{"compound": "(101) surface of α-cristobalite SiO2 with 4.9 Q³ silanols/nm²", "system": "band of the C-H stretch of CH bonded to two C and Hf (mixed with the O-H stretch of hydrogen-bonded OH bonded to Si; 11 modes per cell) at the reacting site after the step O-Hf(C5H5)2Cl* + H2O → O-Hf(C5H5)2(OH)* + HCl (earlier: HfCp2Cl2 binds at O-H and loses Cl as HCl), computational cell 1.6 nm² in area", "method": "rev-vdW-DF2", "remark": "the product may have lower forms", "bond length averaged over the stretching bonds [Å]": 1.089}